Calculated properties

At the hybrid DFT (HSE06) level, Cl8 Sc1 Ta1 [P2] (biaxially strained by +2% in the (001) plane) shows a calculated band gap of 3.2 eV. At the PBE0@PBE level, Ga2 S1 Se1 [R3m] (under +2.25% shear between [1-100] and [0001]) shows a calculated Eg (direct) of 2.506 eV.